Within HSE06 ΔSCF on r2SCAN+rVV10 geometries, an O atom (in C4H10AlO4; bonded to C and Al; accepting an H bond from O) of the adsorbed product of the step O-AlMe(OiPr)* + O3 → O-AlMe(OCMe2-OOOH)* (earlier: AlMe2(OiPr) monomer binds at O-H and loses Me as CH4) on α-cristobalite SiO2(101) surface with 4.9 single silanol groups per nm² (surface coverage 0.61 nm⁻²) (remark: its lab check passed, but had no case like this; the product may have lower forms) is found to have an O 1s binding energy (referenced to the vacuum level of the adsorbate-free surface, calibrated to one measured line) of 537.00 eV and an oxygen 1s core-electron binding energy shift (ΔCEBE) from the same level in the substrate of -0.95 eV.

A surface O atom (bonded to H and 2 Al; donating an H bond to O; 2.5 Å below the adsorbate-free surface's top heavy atom) beside reacted SiCl2 (turned into Cl2HOSi (with OH from the slab, on Al)) on OH-terminated amorphous Al2O3 (7.2 OH nm⁻²) (surface coverage 0.90 nm⁻²) was studied in PBEsol ΔSCF on r2SCAN+rVV10 geometries (remark: its lab check passed, but had no case like this; one small patch, and a learned potential made the glass; the surface is metastable, as it has a lower form; other products may be lower), where its O 1s binding energy (referenced to the vacuum level of the adsorbate-free surface, calibrated to one measured line) equals 537.73 eV and its oxygen 1s core-electron binding energy shift (ΔCEBE) from the same level in the substrate equals 1.69 eV.